Relaxed structures from a DFT study of a Ge vacancy near the interface of SiO2 on Ge(001)

They can include metastable forms and reference structures, such as a clean host or a free molecule. Learned potentials proposed many of the starting structures, and made any amorphous part.

A periodic cell (Ge95H4O71Si30), relaxed in r2SCAN:
200
Lattice="11.3532 0 0 0 11.3532 0 -0.0758 -0.4005 28.642" pbc="T T T"
O 11.332 5.712 0.399
O 5.643 11.223 0.4
Ge 9.826 10.127 0.658
Ge 6.923 6.863 0.824
Ge 10.266 4.386 0.897
Ge 6.687 1.129 1.081
Ge 1.994 1.847 1.131
Ge 3.634 3.702 1.092
Ge 4.504 10.052 1.072
Ge 1.132 6.799 1.193
Ge 8.419 5.463 2.188
Ge 11.162 8.589 2.191
Ge 0.04 2.746 2.323
Ge 5.637 8.334 2.345
Ge 8.434 11.282 2.305
Ge 5.45 2.733 2.409
Ge 2.851 11.297 2.407
Ge 2.689 5.471 2.489
Ge 9.803 7.029 3.613
Ge 9.884 1.34 3.699
Ge 7.015 4.12 3.703
Ge 1.322 9.847 3.685
Ge 7.08 9.784 3.749
Ge 4.177 6.954 3.76
Ge 4.21 1.276 3.923
Ge 1.293 4.115 3.928
Ge 2.737 8.415 5.138
Ge 11.293 11.262 5.141
Ge 8.445 2.73 5.15
Ge 5.62 5.545 5.162
Ge 11.192 5.625 5.169
Ge 8.46 8.365 5.17
Ge 5.656 11.187 5.232
Ge 2.763 2.706 5.287
Ge 1.323 1.295 6.632
Ge 7.051 1.306 6.613
Ge 4.207 4.15 6.631
Ge 9.803 4.184 6.61
Ge 1.333 6.988 6.579
Ge 7.015 6.97 6.584
Ge 4.157 9.812 6.614
Ge 9.881 9.815 6.554
Ge 11.289 2.768 8.002
Ge 2.765 5.569 8.035
Ge 5.579 8.354 8.001
Ge 11.289 8.411 8.005
Ge 8.468 11.226 7.995
Ge 2.765 -0.075 8.063
Ge 5.611 2.724 8.064
Ge 8.362 5.558 8.073
Ge 9.876 1.327 9.372
Ge 9.847 6.983 9.408
Ge 1.341 9.836 9.422
Ge 7.005 9.799 9.37
Ge 4.149 1.397 9.538
Ge 1.403 4.107 9.48
Ge 4.22 6.93 9.476
Ge 6.911 4.177 9.562
Ge 5.594 -0.148 10.809
Ge 11.28 -0.066 10.819
Ge 8.461 2.714 10.801
Ge 11.283 5.552 10.807
Ge 2.791 8.416 10.792
Ge 8.422 8.409 10.821
Ge 2.889 2.918 11.174
Ge 5.364 5.443 11.168
Ge 1.407 6.966 12.147
Ge 7.068 1.244 12.159
Ge 1.371 1.292 12.246
Ge 9.899 4.084 12.226
Ge 6.996 6.967 12.195
Ge 9.826 9.88 12.174
Ge 4.19 9.799 12.261
Ge 2.989 5.339 13.241
Ge 5.643 2.653 13.527
Ge -0.029 8.483 13.53
Ge 8.432 5.507 13.557
Ge 2.756 -0.154 13.69
Ge 11.297 2.655 13.697
Ge 5.617 8.378 13.673
Ge 8.405 -0.119 13.762
Ge 9.945 6.952 14.783
Ge 1.454 4.182 14.893
Ge 4.188 6.823 14.905
Ge 4.252 1.276 15.001
Ge 7.085 3.999 14.961
Ge 1.402 9.73 15.125
Ge 9.885 1.255 15.178
Ge 6.99 9.755 15.161
Ge 0.443 6.123 16.107
Ge 2.324 7.747 16.224
Ge 3.083 2.994 16.266
Ge 5.513 5.273 16.296
Ge 8.743 8.423 16.274
Ge 8.829 3.048 16.441
Ge 11.054 10.88 16.535
Ge 5.574 -0.112 16.552
H 9.865 4.164 16.585
O 4.23 4.201 16.892
O 9.97 9.53 16.857
O 6.689 0.978 17.388
O 10.94 6.019 17.682
H 2.733 7.979 17.68
O 2.446 2.328 17.794
O 6.441 5.706 17.76
O 8.312 7.606 17.768
O 4.609 10.477 17.858
O 8.409 2.729 18.141
O 5.757 8.154 18.088
O 11.294 -0.013 18.238
Si 6.942 7.092 18.434
Si 7.085 1.939 18.632
O 1.334 4.527 18.709
Si 5.186 9.404 18.937
O 5.911 2.974 18.981
Si 2.237 3.255 19.099
Si 0.191 5.585 19.118
O 8.946 10.569 19.351
Si 10.549 10.728 19.549
O 3.592 3.861 19.701
O 0.834 6.881 19.848
O 6.397 10.024 19.785
O 11.07 9.244 19.906
O 7.321 1.115 19.994
O 7.243 7.038 20.044
O 4.074 8.854 19.954
Si 5.112 3.718 20.149
O 10.43 4.9 20.057
Si 7.646 10.909 20.24
O 1.564 2.411 20.304
O 5.617 5.203 20.448
O 10.837 0.362 20.796
Si 0.522 8.175 20.768
Si 6.891 5.883 21.135
O 9.572 2.642 21.195
O 8.103 4.825 21.236
Si 9.606 4.258 21.285
Si 3.421 8.386 21.349
O 1.883 8.875 21.302
O 3.387 6.762 21.475
O 5.202 2.969 21.585
O 1.689 4.546 21.819
O 7.892 10.647 21.808
Si 10.448 1.466 21.901
Si 1.628 2.899 21.854
O 11.098 7.652 22.098
Si 2.687 5.677 22.465
O 0.383 2.177 22.566
O 6.493 6.378 22.637
O 4.211 9.073 22.586
O 2.919 2.408 22.674
O 10.329 4.624 22.694
Si 4.28 3.252 22.89
O 9.669 0.72 23.109
O 3.888 4.812 23.138
Si 8.195 0.078 23.191
O 7.167 1.301 23.42
O 1.793 6.559 23.491
O 4.863 0.123 23.59
Si 0.388 7.383 23.569
Si 4.369 9.977 23.923
O 8.336 5.332 24.119
O 5.072 2.702 24.165
Si 9.924 5.137 24.168
Si 7.077 6.316 24.159
Si 5.79 1.263 24.259
O 0.637 8.819 24.258
O 10.698 6.527 24.449
O 7.993 10.374 24.397
O 7.578 7.799 24.53
O 2.93 10.127 24.625
O 5.519 9.355 24.893
Si 7.12 9.224 25.124
Si 1.642 9.471 25.328
O 10.224 4.115 25.391
O 6.144 5.738 25.376
O 6.09 1.011 25.836
O 8.301 2.441 26.088
O 0.827 10.567 26.213
O 2.193 8.29 26.291
Si 9.212 3.692 26.586
H 9.656 7.886 26.681
O 7.511 9.246 26.706
Si 6.876 2.068 26.784
Si 6.547 4.998 26.785
O 6.018 3.461 26.854
O 8.18 4.928 26.924
Si 8.656 8.492 27.586
Si 0.816 10.856 27.814
O 9.961 3.258 27.944
Si 2.443 8.351 27.88
O 1.681 0.839 28.099
O 5.949 5.785 28.078
O 7.2 1.492 28.244
O 3.945 8.83 28.215
H 3.914 3.667 28.301
O 2.099 6.915 28.499
O 1.452 9.504 28.503
O 10.742 -0.317 28.551
O 8.062 7.433 28.634

A periodic cell (Ge95H4O71Si30, charge +1, net moment 1 μB), relaxed in r2SCAN:
200
Lattice="11.3532 0 0 0 11.3532 0 -0.0758 -0.4005 28.642" pbc="T T T"
O 8.123 7.867 0.015
O 11.326 5.71 0.388
O 5.623 11.231 0.383
Ge 9.822 10.131 0.618
Ge 6.906 6.866 0.8
Ge 10.256 4.387 0.87
Ge 4.491 10.053 1.043
Ge 6.681 1.131 1.051
Ge 1.987 1.854 1.099
Ge 3.631 3.711 1.059
Ge 1.124 6.804 1.171
Ge 8.408 5.471 2.176
Ge 11.146 8.595 2.172
Ge 0.029 2.74 2.307
Ge 5.622 8.332 2.335
Ge 8.428 11.273 2.28
Ge 5.441 2.741 2.387
Ge 2.832 11.301 2.389
Ge 2.685 5.47 2.469
Ge 9.79 7.036 3.59
Ge 9.865 1.341 3.673
Ge 7.002 4.125 3.679
Ge 4.16 6.957 3.74
Ge 1.307 9.848 3.661
Ge 7.063 9.789 3.722
Ge 4.196 1.282 3.893
Ge 1.275 4.122 3.9
Ge 8.43 2.733 5.134
Ge 2.72 8.418 5.126
Ge 11.28 11.267 5.127
Ge 5.604 5.547 5.15
Ge 11.174 5.631 5.157
Ge 8.446 8.37 5.16
Ge 5.64 11.192 5.217
Ge 2.75 2.714 5.272
Ge 9.869 9.822 6.538
Ge 1.311 1.3 6.609
Ge 7.034 1.313 6.593
Ge 4.192 4.155 6.615
Ge 9.783 4.187 6.592
Ge 1.318 6.99 6.563
Ge 7.001 6.972 6.565
Ge 4.143 9.815 6.589
Ge 2.752 -0.076 8.046
Ge 11.273 2.775 7.987
Ge 2.747 5.574 8.02
Ge 5.568 8.364 7.987
Ge 11.274 8.414 7.993
Ge 8.453 11.233 7.981
Ge 5.595 2.725 8.052
Ge 8.345 5.561 8.069
Ge 9.861 1.335 9.356
Ge 9.837 6.986 9.399
Ge 1.323 9.844 9.408
Ge 6.995 9.804 9.357
Ge 4.128 1.396 9.514
Ge 1.392 4.102 9.461
Ge 4.202 6.946 9.45
Ge 6.882 4.185 9.556
Ge 5.574 -0.147 10.791
Ge 11.263 -0.058 10.807
Ge 8.453 2.733 10.787
Ge 11.283 5.557 10.793
Ge 2.778 8.428 10.774
Ge 8.412 8.414 10.811
Ge 2.879 2.918 11.135
Ge 5.338 5.482 11.146
Ge 7.076 1.234 12.13
Ge 1.412 6.968 12.141
Ge 1.365 1.302 12.217
Ge 9.903 4.088 12.212
Ge 6.984 6.978 12.186
Ge 4.186 9.798 12.248
Ge 9.822 9.88 12.169
Ge 3.015 5.365 13.241
Ge 8.438 5.518 13.539
Ge -0.028 8.487 13.523
Ge 2.743 -0.155 13.666
Ge 5.769 2.528 13.678
Ge 11.302 2.66 13.686
Ge 5.62 8.391 13.676
Ge 8.411 -0.115 13.765
Ge 9.946 6.958 14.776
Ge 1.465 4.193 14.872
Ge 4.193 6.843 14.914
Ge 4.215 1.244 15.03
Ge 7.128 4.034 14.996
Ge 1.399 9.736 15.12
Ge 9.894 1.264 15.175
Ge 6.995 9.764 15.166
Ge 0.445 6.13 16.101
Ge 2.322 7.758 16.229
Ge 3.077 3.007 16.265
Ge 5.512 5.285 16.302
Ge 8.749 8.427 16.273
Ge 8.864 3.05 16.469
Ge 11.059 10.889 16.536
Ge 5.573 -0.123 16.568
H 9.9 4.161 16.628
O 9.983 9.531 16.843
O 4.241 4.196 16.884
O 6.673 1.003 17.37
O 10.934 6.013 17.665
H 2.727 7.993 17.684
O 2.429 2.335 17.779
O 6.454 5.71 17.752
O 8.316 7.614 17.765
O 4.607 10.476 17.869
O 5.755 8.153 18.074
O 11.292 0.001 18.232
O 8.42 2.71 18.152
Si 6.945 7.1 18.431
Si 7.078 1.941 18.633
O 1.34 4.54 18.695
Si 5.186 9.394 18.941
O 5.922 2.997 18.975
Si 2.226 3.258 19.092
Si 0.185 5.585 19.108
O 8.942 10.586 19.334
Si 10.545 10.74 19.544
O 3.59 3.844 19.69
O 0.818 6.888 19.829
O 6.404 10.005 19.782
O 4.071 8.841 19.948
O 11.061 9.253 19.889
O 7.29 1.105 19.989
O 10.423 4.889 20.037
O 7.244 7.046 20.037
Si 5.111 3.729 20.143
Si 7.643 10.905 20.235
O 1.542 2.417 20.29
O 5.602 5.222 20.426
O 10.832 0.367 20.793
Si 0.51 8.181 20.753
Si 6.882 5.886 21.122
O 9.559 2.642 21.192
O 8.092 4.825 21.214
Si 9.594 4.258 21.27
Si 3.408 8.382 21.343
O 1.873 8.878 21.286
O 3.371 6.759 21.468
O 5.209 2.991 21.582
Si 1.619 2.901 21.842
O 1.679 4.548 21.806
O 7.898 10.646 21.801
Si 10.441 1.47 21.9
O 11.083 7.657 22.08
Si 2.671 5.678 22.461
O 0.377 2.183 22.561
O 2.919 2.408 22.646
O 6.48 6.378 22.622
O 4.196 9.07 22.579
O 10.318 4.637 22.676
Si 4.273 3.259 22.881
O 9.665 0.723 23.109
O 3.871 4.815 23.138
Si 8.191 0.079 23.185
O 7.16 1.301 23.408
O 1.772 6.56 23.482
O 4.855 0.124 23.572
Si 0.37 7.389 23.551
Si 4.357 9.98 23.909
Si 9.911 5.146 24.149
O 8.321 5.328 24.108
Si 7.065 6.316 24.142
Si 5.78 1.264 24.241
O 5.061 2.702 24.156
O 0.622 8.827 24.236
O 10.675 6.541 24.434
O 7.984 10.375 24.39
O 7.564 7.798 24.517
O 2.919 10.138 24.614
O 5.505 9.358 24.882
Si 7.106 9.225 25.106
Si 1.628 9.477 25.304
O 10.216 4.127 25.375
O 6.13 5.739 25.36
O 6.08 1.012 25.822
O 8.288 2.45 26.068
O 0.809 10.569 26.195
O 2.176 8.294 26.269
Si 9.2 3.701 26.563
H 9.626 7.846 26.665
O 7.494 9.24 26.693
Si 6.866 2.071 26.762
O 6.007 3.463 26.848
Si 6.536 4.999 26.763
O 8.169 4.935 26.916
Si 8.64 8.483 27.561
Si 0.811 10.861 27.791
O 9.948 3.261 27.923
Si 2.431 8.355 27.854
O 1.678 0.846 28.074
O 5.938 5.795 28.057
O 7.197 1.494 28.224
O 3.938 8.825 28.194
H 3.91 3.681 28.27
O 10.744 -0.304 28.544
O 2.087 6.922 28.481
O 1.45 9.513 28.486

A periodic cell (Ge95H4O71Si30, charge +2), relaxed in r2SCAN:
200
Lattice="11.3532 0 0 0 11.3532 0 -0.0758 -0.4005 28.642" pbc="T T T"
O 8.109 7.898 0.042
O 11.325 5.704 0.388
O 5.614 11.229 0.377
Ge 9.825 10.129 0.588
Ge 6.898 6.864 0.788
Ge 10.253 4.38 0.855
Ge 6.681 1.125 1.033
Ge 3.636 3.71 1.041
Ge 4.487 10.045 1.026
Ge 1.988 1.852 1.08
Ge 1.122 6.802 1.158
Ge 8.406 5.473 2.176
Ge 11.138 8.594 2.166
Ge 0.025 2.728 2.303
Ge 5.615 8.323 2.339
Ge 8.428 11.257 2.267
Ge 5.44 2.74 2.379
Ge 2.824 11.296 2.383
Ge 2.686 5.462 2.459
Ge 9.785 7.037 3.58
Ge 9.855 1.334 3.659
Ge 7 4.124 3.669
Ge 4.151 6.951 3.732
Ge 1.302 9.843 3.65
Ge 7.057 9.785 3.708
Ge 4.19 1.281 3.876
Ge 1.266 4.123 3.885
Ge 8.425 2.729 5.131
Ge 2.712 8.412 5.125
Ge 11.274 11.267 5.124
Ge 5.598 5.541 5.152
Ge 11.164 5.63 5.161
Ge 8.441 8.369 5.164
Ge 5.634 11.189 5.216
Ge 2.747 2.716 5.27
Ge 9.866 9.822 6.534
Ge 1.308 1.299 6.598
Ge 7.026 1.314 6.585
Ge 4.187 4.153 6.613
Ge 9.772 4.183 6.592
Ge 1.311 6.987 6.56
Ge 6.995 6.969 6.561
Ge 4.138 9.806 6.575
Ge 2.746 -0.087 8.037
Ge 11.269 2.776 7.991
Ge 2.737 5.569 8.021
Ge 5.567 8.366 7.992
Ge 11.267 8.412 7.996
Ge 8.448 11.235 7.981
Ge 5.588 2.717 8.055
Ge 8.334 5.56 8.084
Ge 9.854 1.338 9.354
Ge 4.181 6.959 9.442
Ge 9.837 6.982 9.406
Ge 6.996 9.804 9.356
Ge 1.311 9.851 9.406
Ge 4.12 1.373 9.494
Ge 1.403 4.083 9.465
Ge 6.857 4.185 9.571
Ge 5.57 -0.151 10.79
Ge 11.256 -0.051 10.813
Ge 8.456 2.745 10.793
Ge 11.298 5.556 10.798
Ge 2.771 8.444 10.775
Ge 8.41 8.415 10.818
Ge 2.913 2.9 11.118
Ge 5.308 5.519 11.151
Ge 7.085 1.229 12.124
Ge 1.376 1.309 12.2
Ge 9.916 4.091 12.21
Ge 1.417 6.983 12.153
Ge 6.98 6.985 12.197
Ge 9.82 9.884 12.18
Ge 4.191 9.799 12.25
Ge 3.051 5.439 13.278
Ge 8.45 5.525 13.539
Ge -0.024 8.498 13.534
Ge 2.742 -0.153 13.664
Ge -0.028 2.669 13.688
Ge 5.634 8.412 13.697
Ge 8.427 -0.104 13.783
Ge 5.849 2.447 13.768
Ge 9.954 6.963 14.785
Ge 1.493 4.207 14.864
Ge 7.146 4.055 15.01
Ge 4.211 6.889 14.964
Ge 4.204 1.228 15.055
Ge 1.402 9.75 15.129
Ge 9.913 1.283 15.185
Ge 7.015 9.774 15.184
Ge 0.458 6.142 16.111
Ge 3.089 3.018 16.278
Ge 5.525 5.299 16.32
Ge 2.322 7.784 16.264
Ge 8.764 8.431 16.289
Ge 8.879 3.061 16.49
Ge 11.07 10.904 16.547
Ge 5.579 -0.133 16.587
H 9.903 4.183 16.653
O 10.009 9.532 16.836
O 4.257 4.205 16.888
O 6.669 1.011 17.37
O 10.935 6.01 17.661
H 2.709 8.03 17.72
O 2.437 2.337 17.78
O 6.494 5.707 17.75
O 8.339 7.626 17.782
O 4.609 10.458 17.871
O 5.772 8.143 18.075
O 11.295 0.017 18.239
O 8.415 2.713 18.16
Si 6.968 7.1 18.443
Si 7.071 1.943 18.642
O 1.32 4.521 18.692
Si 5.195 9.379 18.947
O 5.913 2.996 18.978
Si 2.224 3.255 19.1
Si 0.179 5.579 19.111
O 8.947 10.591 19.331
Si 10.549 10.74 19.549
O 3.585 3.864 19.679
O 0.82 6.882 19.822
O 6.411 10.001 19.779
O 4.08 8.818 19.945
O 11.069 9.249 19.869
O 7.287 1.101 19.991
O 10.407 4.893 20.033
O 7.263 7.043 20.046
Si 5.103 3.739 20.142
Si 7.648 10.902 20.237
O 1.556 2.406 20.298
O 5.603 5.232 20.411
Si 0.511 8.179 20.743
O 10.838 0.357 20.803
Si 6.883 5.88 21.123
O 9.566 2.634 21.187
O 8.082 4.807 21.217
Si 9.589 4.25 21.269
Si 3.408 8.373 21.342
O 1.875 8.874 21.274
O 3.367 6.752 21.472
O 5.199 3.006 21.582
O 1.678 4.541 21.806
O 7.905 10.641 21.8
Si 10.444 1.465 21.905
Si 1.622 2.895 21.85
O 11.079 7.659 22.067
Si 2.664 5.675 22.467
O 0.378 2.18 22.567
O 6.474 6.37 22.621
O 4.194 9.07 22.573
O 2.92 2.407 22.661
O 10.313 4.634 22.673
Si 4.27 3.265 22.889
O 9.666 0.72 23.115
Si 8.194 0.075 23.184
O 3.863 4.817 23.152
O 7.161 1.297 23.403
O 1.759 6.559 23.481
Si 0.36 7.392 23.54
O 4.852 0.126 23.565
Si 4.353 9.983 23.901
Si 9.906 5.149 24.144
O 8.313 5.321 24.112
Si 7.058 6.31 24.139
Si 5.78 1.263 24.233
O 5.07 2.706 24.156
O 0.612 8.831 24.224
O 10.66 6.549 24.424
O 7.981 10.372 24.39
O 7.555 7.793 24.515
O 2.913 10.142 24.605
O 5.497 9.36 24.878
Si 7.096 9.222 25.097
Si 1.622 9.479 25.286
O 10.216 4.136 25.376
O 6.123 5.733 25.358
O 6.078 1.008 25.816
O 8.284 2.455 26.06
O 0.803 10.567 26.185
O 2.17 8.296 26.256
Si 9.195 3.704 26.553
H 9.602 7.8 26.661
O 7.485 9.233 26.687
Si 6.863 2.069 26.751
Si 6.531 4.994 26.757
O 6.003 3.459 26.856
O 8.164 4.935 26.924
Si 8.627 8.469 27.545
Si 2.428 8.353 27.836
Si 0.813 10.86 27.776
O 9.943 3.256 27.916
O 1.681 0.847 28.061
O 5.932 5.796 28.051
O 7.201 1.488 28.215
O 3.938 8.81 28.186
H 3.916 3.685 28.254
O 10.752 -0.301 28.545
O 2.077 6.921 28.468
O 1.456 9.516 28.477

A periodic cell (Ge95H4O71Si30, charge -3, net moment 1 μB), relaxed in r2SCAN:
200
Lattice="11.3532 0 0 0 11.3532 0 -0.0758 -0.4005 28.642" pbc="T T T"
O 11.333 5.703 0.37
O 5.64 11.223 0.376
Ge 9.807 10.113 0.683
Ge 6.934 6.864 0.801
Ge 10.266 4.385 0.901
Ge 6.681 1.126 1.08
Ge 1.986 1.848 1.114
Ge 3.63 3.695 1.062
Ge 4.504 10.057 1.075
Ge 1.126 6.793 1.181
Ge 8.416 5.467 2.177
Ge 11.161 8.583 2.192
Ge 0.046 2.746 2.318
Ge 5.654 8.339 2.327
Ge 8.431 11.292 2.31
Ge 5.445 2.741 2.389
Ge 2.846 11.305 2.395
Ge 2.702 5.468 2.459
Ge 9.8 7.025 3.614
Ge 9.892 1.346 3.697
Ge 7.009 4.122 3.693
Ge 4.185 6.948 3.737
Ge 7.083 9.782 3.749
Ge 1.323 9.854 3.679
Ge 4.21 1.284 3.913
Ge 1.31 4.12 3.915
Ge 8.448 2.732 5.133
Ge 2.741 8.411 5.111
Ge 11.294 11.266 5.142
Ge 5.619 5.547 5.156
Ge 11.202 5.624 5.15
Ge 8.46 8.365 5.171
Ge 5.655 11.185 5.215
Ge 2.767 2.708 5.285
Ge 1.324 1.297 6.637
Ge 7.062 1.299 6.589
Ge 4.21 4.151 6.635
Ge 9.815 4.184 6.583
Ge 1.33 7 6.563
Ge 7.014 6.971 6.589
Ge 4.159 9.798 6.586
Ge 9.883 9.816 6.563
Ge 2.783 -0.094 8.031
Ge 5.636 2.704 8.034
Ge 11.286 2.785 7.996
Ge 8.383 5.542 8.042
Ge 2.75 5.59 8.007
Ge 5.562 8.358 7.996
Ge 11.287 8.415 8.011
Ge 8.467 11.226 7.999
Ge 9.879 1.333 9.379
Ge 9.835 6.984 9.415
Ge 1.343 9.848 9.427
Ge 6.999 9.797 9.381
Ge 4.142 1.375 9.487
Ge 1.42 4.101 9.466
Ge 6.937 4.187 9.513
Ge 4.234 6.908 9.469
Ge 5.596 -0.119 10.802
Ge 11.314 -0.023 10.831
Ge 8.431 2.706 10.794
Ge 11.295 5.553 10.792
Ge 2.789 8.399 10.775
Ge 8.378 8.378 10.839
Ge 3.101 3.071 11.078
Ge 5.229 5.231 11.085
Ge 6.885 6.868 12.131
Ge 6.99 1.319 12.226
Ge 1.472 1.411 12.171
Ge 9.881 4.094 12.21
Ge 1.405 6.968 12.185
Ge 4.177 9.81 12.244
Ge 9.802 9.913 12.154
Ge 5.464 2.847 13.424
Ge 2.935 5.386 13.354
Ge 8.391 5.506 13.544
Ge 11.288 8.504 13.479
Ge 5.577 8.345 13.645
Ge 2.751 -0.107 13.662
Ge 8.382 -0.096 13.703
Ge -0.03 2.684 13.663
Ge 9.921 6.97 14.761
Ge 1.402 4.237 14.946
Ge 4.27 1.311 14.975
Ge 7.054 3.975 14.953
Ge 4.126 6.878 14.984
Ge 9.87 1.282 15.129
Ge 1.366 9.756 15.072
Ge 6.954 9.768 15.11
Ge 0.405 6.165 16.132
Ge 3.069 3.008 16.234
Ge 8.703 8.453 16.223
Ge 5.494 5.276 16.283
Ge 2.266 7.821 16.271
Ge 8.811 3.067 16.409
Ge 5.521 -0.116 16.511
Ge 11.018 10.897 16.47
H 9.897 4.126 16.609
O 9.911 9.572 16.85
O 4.212 4.205 16.915
O 6.666 0.918 17.412
O 10.902 6.082 17.735
O 8.27 7.645 17.744
H 2.543 8.125 17.748
O 2.439 2.337 17.79
O 6.431 5.689 17.776
O 4.584 10.464 17.862
O 8.406 2.694 18.127
O 5.709 8.119 18.129
O 11.273 -0.019 18.206
Si 6.931 7.083 18.415
Si 7.083 1.912 18.605
O 1.322 4.544 18.734
Si 5.161 9.401 18.929
O 5.908 2.951 18.983
Si 2.228 3.262 19.077
Si 0.176 5.601 19.125
O 8.935 10.534 19.359
Si 10.54 10.72 19.504
O 3.576 3.85 19.729
O 6.374 10.009 19.794
O 0.837 6.864 19.908
O 11.082 9.247 19.899
O 7.323 1.105 19.992
O 7.255 7.021 20.036
O 4.049 8.883 19.978
Si 5.109 3.705 20.131
O 10.424 4.903 20.077
Si 7.629 10.896 20.222
O 1.546 2.414 20.288
O 5.609 5.189 20.458
O 10.823 0.351 20.768
Si 0.508 8.18 20.778
Si 6.889 5.877 21.122
O 9.563 2.636 21.197
Si 9.597 4.252 21.286
O 8.092 4.811 21.258
O 1.867 8.867 21.346
Si 3.408 8.384 21.355
O 3.384 6.757 21.472
O 5.201 2.959 21.578
Si 1.615 2.889 21.832
O 1.67 4.537 21.826
O 7.869 10.634 21.8
Si 10.441 1.449 21.874
O 11.064 7.675 22.111
Si 2.674 5.67 22.45
O 0.378 2.155 22.55
O 6.491 6.381 22.629
O 4.201 9.048 22.608
O 2.909 2.4 22.656
O 10.321 4.612 22.701
Si 4.27 3.245 22.869
O 9.662 0.705 23.088
O 3.872 4.803 23.128
Si 8.183 0.073 23.168
O 7.164 1.306 23.401
O 1.78 6.556 23.475
O 4.865 0.117 23.567
Si 0.378 7.386 23.564
Si 4.361 9.978 23.922
O 8.336 5.351 24.119
Si 5.787 1.261 24.238
O 5.054 2.692 24.15
Si 9.92 5.134 24.169
Si 7.068 6.322 24.152
O 0.638 8.818 24.254
O 7.978 10.38 24.383
O 10.701 6.521 24.452
O 7.555 7.809 24.53
O 2.919 10.152 24.614
O 5.506 9.369 24.904
Si 7.11 9.237 25.13
Si 1.639 9.479 25.323
O 10.217 4.106 25.385
O 6.135 5.735 25.363
O 6.088 1 25.812
O 8.301 2.422 26.07
O 0.811 10.569 26.193
O 2.209 8.302 26.272
Si 9.206 3.674 26.584
H 9.684 7.991 26.647
O 7.508 9.277 26.702
Si 6.874 2.053 26.769
O 6.013 3.445 26.811
Si 6.537 4.986 26.774
O 8.169 4.906 26.898
Si 8.661 8.517 27.582
Si 0.79 10.853 27.801
O 9.955 3.249 27.936
Si 2.438 8.353 27.872
O 1.649 0.839 28.074
O 5.934 5.753 28.068
O 7.191 1.48 28.223
O 3.936 8.83 28.21
H 3.896 3.64 28.26
O 10.704 -0.341 28.508
O 2.074 6.913 28.46
O 8.064 7.348 28.497
O 1.438 9.503 28.476
